Relaxed structures from a DFT study of a free-standing (100) film of 6 cation layers cut from antipolar orthorhombic (Pbca) ZrO2; indexed on a 10.1 × 5.3 × 5.1 Å cell, with 1 NH3 taken up on each face per 27 Å² cell

They can include metastable forms, forms that only their symmetry keeps from distorting, and reference structures, such as a clean host or a free molecule. Many lattices were held, and may come from another functional. Learned potentials proposed many of the starting structures, and made any amorphous part.

A film (6 H, 2 N, 24 O and 12 Zr atoms), relaxed in r2SCAN+rVV10:
44
Lattice="5.0853 0 0 0 5.2627 0 0 0 31.9" pbc="T T F"
H 4.194 1.926 7.021
H 2.592 2.065 7.3
N 3.461 1.704 7.686
H 3.379 0.68 7.827
O 0.396 3.618 8.651
O 2.919 4.454 8.684
Zr 3.875 2.964 9.634
Zr 1.327 4.956 9.805
O 0.066 1.33 10.53
O 2.605 1.307 10.598
O 2.545 3.94 11.15
O 5.08 3.929 11.164
Zr 3.85 0.23 12.012
Zr 1.306 2.412 12.014
O 0.676 0.659 12.957
O 3.219 1.974 12.984
O 0.704 3.285 13.791
O 3.238 4.618 13.777
Zr 3.866 2.83 14.731
Zr 1.323 5.078 14.731
O 0.024 1.263 15.657
O 2.567 1.383 15.662
O 2.586 3.896 16.12
O 0.044 4.019 16.126
Zr 3.827 0.2 17.052
Zr 1.287 2.447 17.052
O 1.904 0.657 17.994
O 4.453 1.996 17.993
O 1.933 3.308 18.813
O 4.462 4.622 18.822
Zr 3.839 2.858 19.761
Zr 1.301 5.042 19.77
O 0.02 1.349 20.624
O 2.56 1.305 20.606
O 0.048 3.845 21.18
O 2.588 4.042 21.237
Zr 3.896 0.323 21.974
Zr 1.346 2.301 22.123
O 0.48 0.735 23.038
O 3.045 1.758 23.081
H 0.643 4.43 23.998
N 0.639 3.401 24.073
H 4.77 3.047 24.175
H 1.168 3.089 24.879
